Simulation summary

HSE06 run on Pb4Sn4Se2Te3S3 in C2/m finished: ΔHf = -0.40 eV per atom
TM run on MnNiSn in P63/mmc (remark: doubtful: it includes the strain energy of another functional's geometry) finished: ΔHf = -0.20 eV per atom
r2SCAN+rVV10+SOC run on HfSn3S4Se4 in Cm (remark: doubtful: it includes the strain energy of another functional's geometry) finished: ΔHf = -0.77 eV per atom
r2SCAN run on Nb3MoAs6 in Cm finished: ΔHf = -0.48 eV per atom
r2SCAN+rVV10 run on Lu2MoO6 in I-42m finished: ΔHf = -3.15 eV per atom
MACE-MPA-0 (machine-learned potential) run on Pb3SnO6 in R-3 finished: ΔHf = -1.30 eV per atom
HSE06 run on BaAl3GaO7 in P63 finished: ΔHf = -2.90 eV per atom
OFR2 run on Ca4Zn3Cu3Al2 in Pm (remark: doubtful: it includes the strain energy of another functional's geometry) finished: ΔHf = -0.25 eV per atom
r2SCAN run on VGa3 in I4/mmm finished: ΔHf = -0.19 eV per atom
MS-B86bl run on Ta6FeGa2 in P-62m finished: ΔHf = -0.20 eV per atom
MACE-MPA-0 (machine-learned potential) run on CoPdNi2 in P3m1 finished: ΔHf = 0.09 eV per atom
r2SCAN run on CaMnAsH in P4/nmm (remark: doubtful) finished: ΔHf = -0.75 eV per atom
r2SCAN run on Ta4CoIr3Ge4 in Pm finished: ΔHf = -0.47 eV per atom
MACE-MPA-0 (machine-learned potential) run on HfZrSi2O8 in I-4 finished: ΔHf = -3.24 eV per atom
SG4 run on In3Ga3Al4P6Sb4 in Cm finished: ΔHf = -0.14 eV per atom
PBEsol run on In2Al4P3Sb3 in P3m1 finished: ΔHf = -0.20 eV per atom